Simulation summary

crystal  case  functional  remark  mean Mg polar displacement ⟨ua⟩ [angstrom]  average polar displacement of Mg along b [angstrom]  mean Mg polar displacement along the c axis [angstrom]  ionic polarization calculated from formal charges [μC/cm²]
rocksalt MgO with 2 Mg replaced by Be in a supercell of 16 formula units  one quasi-random cell, (111) film clamped to the lattice of NbN, space group P1, pseudocubic axes a ≤ b ≤ c  DFT (LDA)  not checked against measurements; includes local shifts around the defects  0.027  0.032  0.028  22.2
rocksalt MgO with 1 Mg replaced by Be in a supercell of 16 formula units  (111) film at -1% biaxial strain, space group Cm, pseudocubic axes a ≤ b ≤ c  r²SCAN+rVV10  not checked against measurements; includes local shifts around the defects  0.016  0.016  0.017  10.9